DFT results

Within r2SCAN+rVV10, the (001) AgIn₅Se₈ surface (P4̄2m, #111) is found to have a surface energy γ of 0.30 J m⁻².
the (111̄) SnC₂O₄ surface (C2/c, #15) was studied in r2SCAN+rVV10, where its surface energy γ equals 0.19 J m⁻².
The (010) surface of Ba2As2O7 (P-1) was studied in DFT (r2SCAN), where its surface energy γ equals 0.44 J m⁻².
the (0001) BaLa₂O₂ surface (P3̄m1, #164) was studied in DFT (r2SCAN), where its surface energy γ equals 0.42 J m⁻².
Within DFT (r2SCAN), the (001) ThRe₂Al₁₀ surface (Cmcm, #63) is found to have a surface energy γ of 1.54 J m⁻².
Within DFT (r2SCAN), the (112) Nb₂Si surface (I4/mcm, #140) is found to have a surface energy γ of 2.44 J m⁻².
the (001) CaBr₄ surface (C2/m, #12) was studied in DFT (r2SCAN), where its surface energy γ equals 0.04 J m⁻².
Within DFT (r2SCAN), the (001) AgGa₅Se₈ surface (P4̄2m, #111) is found to have a surface energy γ of 0.25 J m⁻².
the (110) MgFeGaO₄ surface (P4₁22, #91) was studied in DFT (r2SCAN), where its surface energy γ equals 1.45 J m⁻².
the (210) NaIn₂Ga surface (P4/mmm, #123) was studied in r2SCAN+rVV10, where its surface energy γ equals 0.50 J m⁻².
Within DFT (PBEsol), the (130) LaAg₄Ga₂ surface (Cmmm, #65) is found to have a surface energy γ of 1.10 J m⁻².
Within DFT (r2SCAN), the (010) surface of GaTiTaO6 (Pna21) is found to have a surface energy γ of 1.22 J m⁻².
Within DFT (r2SCAN), the (015) Ti₂GaSi₃ surface (Amm2, #38) is found to have a surface energy γ of 1.83 J m⁻².
Within DFT (r2SCAN), the (110) Ba₂UO₅ surface (C2/c, #15) is found to have a surface energy γ of 0.70 J m⁻².
Within DFT (r2SCAN), the (101̄) Ce₅Nb₂O₁₂ surface (C2/m, #12) is found to have a surface energy γ of 1.17 J m⁻².
the (100) G-phase Hf₆Co₁₆Ge₇ surface was studied in DFT (r2SCAN), where its surface energy γ equals 2.15 J m⁻².